According to r²SCAN, interstitial H in amorphous InGaZnO4 (charge 0, with H bonded to Zn at 1.66 Å, and 1.96 Å from the nearest O) (remark: a learned potential made the glass) has a q$_{Bader}$(H) of -0.13 e.